Q: What does binary-encounter-Bethe (BEB) theory on G0W0 levels//ωB97X-D3(BJ) give for gaseous SiH(NsBu2) (name: (di-sec-butylamido)hydridosilicon) (remark: not checked against measurements)?
A: The electron-impact total ionization cross section (TICS) at 10 eV is 0.627 Å², the electron-impact total ionization cross section (TICS) at 12 eV is 1.62 Å², the electron-impact total ionization cross section (TICS) at 15 eV is 4.71 Å², the electron-impact total ionization cross section (TICS) at 20 eV is 11.5 Å², the electron-impact total ionization cross section (TICS) at 30 eV is 21.2 Å² and the electron-impact total ionization cross section (TICS) at 50 eV is 28.6 Å².